Simulation summary

According to rev-vdW-DF2//r2SCAN+rVV10, the reaction MoCp2H2 → C10H11Mo* + H* (by C-H scission; MoCp2H2 = bis(cyclopentadienyl)dihydridomolybdenum) at a full inhibitor layer of acetic acid (bound by AcOH → C2H3O2* + ½ H2; 7.4 per nm²) on bare W(110) (1.48 nm² cell) (remark: not checked against measurements; from a constrained structure, not a true saddle) has a TS energy relative to separated reactants of 7.76 eV and an activation barrier from the adsorbed state of 8.20 eV.
At the r2SCAN+rVV10 level, the reaction [C4H12NSi]* + Mo(cht)(CO)3 → [C4H12NSi]Mo(cht)(CO)2* + CO (Mo(cht)(CO)3 = tricarbonyl(cycloheptatriene)molybdenum) at a full inhibitor layer of bis(dimethylamino)dimethylsilane (bound by SiMe2(NMe2)2 + H* → SiC4H12N* + C2H7N; 2.1 per nm²) on a-SiO2 (4.1 OH/nm²) (1.45 nm² cell) (remark: not checked against measurements; from a constrained structure, not a true saddle; one patch of a glass that a learned potential made; the reference layer relaxed to a lower form; the slab has a lower form) shows a TS energy relative to separated reactants of 0.72 eV and an activation barrier from the adsorbed state of 1.56 eV.
According to optB88-vdW//r2SCAN+rVV10, the reaction Ru(tmm)(CO)3 → Ru(tmm)(CO)3* (between the inhibitors; Ru(tmm)(CO)3 = tricarbonyl(trimethylenemethane)ruthenium) at a full inhibitor layer of acetylacetone (enol) (bound by Hacac → C5H7O2* + ½ H2; 2.5 per nm²), less one molecule per cell, on Ru (0001), bare (1.57 nm² cell) (remark: not checked against measurements; the top may be a constrained point on the way into the layer) has a TS energy relative to separated reactants of -0.48 eV and an activation barrier from the adsorbed state of 0.37 eV.
According to HSE06-D3(BJ)//r2SCAN+rVV10, the etch step (*N)2SnF2 + HCl(g) → (*N)SnClF2 + *NH (HCl breaking the Sn-N back bond; once the site has reacted with 1 HF; Sn in place of the reacting Si atom; the site also has a dative bond to *NH2) on β-Si3N4(0001) with 6.0 NH2 and 6.0 NH per nm² (1.50 nm² cell) (remark: r2SCAN+rVV10 missed its lab check on barriers; a higher saddle may lie on the way) has a barrier height relative to the separated reactants of 1.93 eV and a reverse barrier height (from an intermediate state) of 2.39 eV.
At the r2SCAN+rVV10 level, the reaction WF6 → WF5* + F* on amorphous Al2O3 with 7.2 OH per nm² (1.11 nm² cell) (remark: this method missed its lab check on barriers; a higher saddle may lie on the way; one patch of a glass that a learned potential made; other bonds change too; the saddle may be that of another motion; the slab has a lower form) shows a TS energy relative to separated reactants of -1.46 eV.
According to rev-vdW-DF2//r2SCAN+rVV10, the reaction MoOCl4 → MoOCl3* + Cl* at a full inhibitor layer of acetylacetone (enol) (bound by Hacac → C5H7O2* + ½ H2; 3.3 per nm²) on bare Mo(110) (1.54 nm² cell) (remark: not checked against measurements; an unconfirmed saddle) has a TS energy relative to separated reactants of -0.61 eV.
At the rev-vdW-DF2//r2SCAN+rVV10 level, the reaction [CO2]H* + RuO4 → [CO2]ORuO2(OH)* at a full inhibitor layer of HCOOH (bound by HCOOH → CHO2* + ½ H2; 6.7 per nm²) on Cu (111), bare (1.48 nm² cell) (remark: not checked against measurements) shows a TS energy relative to separated reactants of 0.09 eV, an activation barrier from the adsorbed state of 0.99 eV and a ΔE, separated reactants → adsorbed products of -1.13 eV.